Task: estimate the PBEsol on r2SCAN geometries result for one impact of a neutral 25 eV H atom on initially bare Si(100), with buckled dimers (p(2×2)), after adding 13.5 F per nm² (incident along the normal, on a line that passes 0.72 Å from F 1.0 Å above the top and 1.81 Å from Si 0.2 Å below the top, slab at 0 K, at the moment of the greatest force on the projectile) (remark: not checked against measurements; one trajectory, not a mean).
Answer: potential energy relative to the slab at rest and the projectile at infinity 14.63 eV